[r²SCAN] RhIr2Sn3 (space group Pmc21): bulk modulus K = 164 GPa